First-principles data

orthorhombic SrMn2N3 [Cmcm], -0.75% biaxial strain in the (010) plane by GGA-PBEsol => V/N 13 Å³/atom
tetragonal MnFe3Ga4 [P4/mmm] by GGA-PBEsol => K0 185 GPa
YScGaN3 [Imm2], at 2.5 GPa by PET-MAD-S 1.6+D3(BJ) (machine-learned potential) => V/N 12 Å³/atom
tetragonal BaLaS2F [P4/nmm] by PET-MAD-S 1.6+D3(BJ) (machine-learned potential) (remark: without LO-TO splitting) => ω_max(Γ) 374 cm-1
rhombohedral LiBaSr3B3N6 [R-3m] by GGA-PBEsol => calculated lowest direct bandgap 3.081 eV
tetragonal Fe5Ir [P4/mmm] by SCAN => calculated bandgap energy 0.0 eV
orthorhombic YGa3N4 [Pmm2] by r²SCAN => Hill-averaged shear modulus GH 61.03 GPa, aggregate Young's modulus Y (VRH) 162.7 GPa, Hill-averaged Poisson ratio 0.333, isotropic aggregate VP 6.540 km s⁻¹, isotropic aggregate VS 3.273 km s⁻¹
monoclinic CrRuFe2P4 [Pm] by DFT-LDA => N(E) within ~0.2 eV of EF 0.590 states/eV per atom, spin polarization near the Fermi level -38.90 %, maximum local spin moment 0.762 μB
tetragonal CaZn2O3 [I-4m2] by AM05 => V/N 13 Å³/atom
tetragonal SrRu2Sn2 [I4/mmm] by HSE => calculated bandgap energy 0.0 eV
tetragonal LaAs2O4I [P4/mmm] by r²SCAN => V/N 17 Å³/atom
hexagonal Ti3VAl2N2 [P-6m2] by MACE-MPA-0 (machine-learned potential) => K0 172 GPa
trigonal Y2CI2 [P-3m1] by vdW-DF-cx => C33 50.30 GPa, C44 12.10 GPa, Hill-averaged Poisson ratio 0.241
triclinic MgGa2SSe3 [P1], -1% uniaxial strain along [001] by r²SCAN => V/N 25 Å³/atom
tetragonal OsSn2 [I4/mcm], -1.5% uniaxial strain along [100] by PET-MAD-S 1.6 (machine-learned potential) => E_strain 2.312 meV/atom, applied uniaxial stress (σ > 0 for tension) -2.551 GPa
MnCo2B4 [Immm] by GGA-PBEsol => K0 310 GPa